First-principles data

## ReTaAs₃ (space group Cm)
SevenNet-l3i5 (machine-learned potential) results
remark: without LO-TO splitting
maximum zone-center phonon frequency (no LO-TO splitting): 275 1/cm

## Li₄Au₃Cu₃Ge₂ (space group Cm)
PET-MAD-S 1.6 (machine-learned potential) results
remark: without LO-TO splitting
maximum zone-center phonon frequency (no LO-TO splitting): 297 1/cm

## cristobalite-like boron phosphate, (001) biaxial strain, ε = +2.25%
AM05 results
remark: without LO-TO splitting
maximum zone-center phonon frequency (no LO-TO splitting): 1117 1/cm

## SnSSe, sheet, on the lattice of PtSSe
PBEsol results
remark: without LO-TO splitting
maximum zone-center phonon frequency (no LO-TO splitting): 345 1/cm

## γ-GaSe (space group R3m), +2.4% biaxial strain in the (0001) plane
rev-vdW-DF2 results
remark: without LO-TO splitting
maximum zone-center phonon frequency (no LO-TO splitting): 287 1/cm
experiment: unstrained GaSe (γ, R3m): highest zone-centre phonon 307.4 cm⁻¹ (single crystal, 298 K, A1 mode, Raman scattering)

## potassium tantalate (space group Pm-3m), [111] axis strained uniaxially by -3%
r2SCAN results
remark: without LO-TO splitting
maximum zone-center phonon frequency (no LO-TO splitting): 559 1/cm
experiment: unstrained KTaO3 (cubic perovskite, Pm-3m): highest zone-centre phonon 838 cm⁻¹ (232 K, infrared reflectance)

## SnGe₂Si₃N₈ (space group Pm), (010) biaxial strain, ε = -2.4%
r2SCAN results
remark: without LO-TO splitting
maximum zone-center phonon frequency (no LO-TO splitting): 1057 1/cm

## AgCuAl2 (space group P-6m2)
EAM (force field) results
remark: doubtful: it relaxed to a cell whose proportions differ from the given one's by over 8%; without LO-TO splitting
maximum zone-center phonon frequency (no LO-TO splitting): 275 1/cm